Simulation summary

formula, case, method, remark, base-10 logarithm of the barrier-crossing rate constant in s⁻¹ at 400 °C, base-10 logarithm of the barrier-crossing rate constant in s⁻¹ at 600 °C, base-10 logarithm of the barrier-crossing rate constant in s⁻¹ at 800 °C, base-10 logarithm of the barrier-crossing rate constant in s⁻¹ at 1000 °C
otherwise Cl-covered Si(001)-2×1 with rebonded SB steps, "reaction Cl* + H* → HCl(g) (recombinative desorption) at two neighbouring rebonded atoms at a step's foot (Si-Cl and Ge-H), 4.73 nm² cell", transition-state theory on r²SCAN+rVV10, this method missed its lab check on barriers; the products lie above the transition state; the saddle may be that of another motion, -3.9, 0.3, 2.9, 4.7